Computed values

compound & space group & system & method & remark & result \\
\hline
Si(100)-p(2×2) (clean, buckled dimers) & - & Ti atom (bonded to 4 I, and to Si of the surface) of intact adsorbed TiI4, adsorbed at an areal density of 0.85/nm² & r²SCAN on r²SCAN+rVV10 geometries & at best metastable, as a reacted form is lower & ground-state q$_{Bader}$(Ti) 1.45 e; ground-state μ$_{spin}$(Ti) -0.93 μ_B \\
orthorhombic titanium disilicide & Fddd & Ar in an interstitial position, Ar replaces Si and the displaced Si goes off-lattice (lowest-energy site), 5 Ti/10 Si neighbours, vs. Ar gas & RPBE on rescaled r²SCAN geometries & not checked against measurements; the small cell strains the interstitial, raising its energy & solution energy without ZPE correction 8.74 eV; impurity solution energy after r2SCAN zero-point correction 8.78 eV \\
the reaction RuHCl(CO)3* → RuCl(CO)3* + H* on Al/Ru-terminated RuAl(110) & - & - & r²SCAN+rVV10//rev-vdW-DF2 & this method puts whole depositions too far uphill; the slab's lower magnetic state isn't used & reaction energy at infinite separation of the adsorbed species -0.63 eV \\
cubic gallium phosphide & F$\bar{4}$3m & primary P recoil, 20.6 eV PKA bonded to 4 Ga, 144-atom supercell, 0 K, recoil along [-0.08 -1 -0.75], 33° from the direction to a bonded neighbor, impact parameter 0.6 Å relative to the P atom 3.8 Å ahead, single trajectory & PBEsol on r²SCAN geometries & not checked against measurements & excess potential energy ΔE$_{pot}$ over the pristine lattice at the trajectory's highest-energy snapshot 14.34 eV \\
α-cristobalite SiO$_2$(101) surface with 4.9 single silanol groups/nm² & - & reaction O-Si(SiCl3)Cl2* + H2O → O-SiCl2(OH)* + SiHCl3 (co-reactant's ligand exchange; following O-H* + Si2Cl6 → O-Si(SiCl3)Cl2* + HCl; the grafted Si is bonded to one O of the surface; SiCl3 = trichlorosilyl), slab area 1.63 nm² per cell & HSE06-D3(BJ)//r²SCAN+rVV10 with a ωB97M-V cluster correction & r2SCAN+rVV10 missed its lab check on barriers; a higher saddle may lie on the way; other bonds change too & E$_a$ (from the adsorbed state) 1.79 eV; saddle-point energy relative to the reactant asymptote 1.11 eV; ΔE‡_rev (adsorbed products → TS) 2.61 eV \\
W/o-ZrO$_2$/W stack in short circuit ((001)-oriented Pca2_1 film, (110)-oriented metal) & - & 8 cation planes thick, bcc W strained to fit the film, abrupt single-domain model, polarization counted from cubic fluorite, with 1/2 O removed for each outermost cation at its top interface, polarized toward the top interface & PBEsol with a finer k-mesh on r²SCAN+rVV10 geometries & the same calculation in HSE06 missed its lab check & φ$_{Bn}$ at the interface where P points from the electrode into the film 1.27 eV; Schottky barrier for electrons Φ$_{Bn}$ (P toward the contact) 1.11 eV; hole SBH at the interface on the tail side of the polarization vector 2.58 eV; depth of the valence-band maximum below the electrode Fermi level (P toward the interface) 2.75 eV \\
the aqueous cleavage of the Zn-O bond of Zn(OH)(H2O)2-OGa(OH)2(H2O) (a cluster model of an oxide of In, Ga, Zn or Sn, such as IGZO or ITO) by HF2⁻ & - & 3 further explicit waters, etchant at 1 mol/L, an alternative to the lowest path found, a path on which the metal first binds the new group & LC-ωPBE-D3(BJ)/SMD//B3LYP-D4 & this method missed its lab check; the metal has fewer neighbors than in many solids, so may react far more easily than its film; the metal may hold too few waters; ωB97M-V's barriers on metals are below measured ones; forms with a further bridge, which can be much lower, were left out & activation free energy at 25 °C (largest rise from the reactants or any earlier minimum) 33.0 kJ/mol \\
cubic Al$_4$AsSb$_3$ & P$\bar{4}$3m & Au in an interstitial position, alloy with ordered site occupancies & DD-RSH-CAM & - & minimum Au–Al interatomic distance in charge state +1 2.63 Å; minimum Au–Al interatomic distance in charge state 0 2.73 Å \\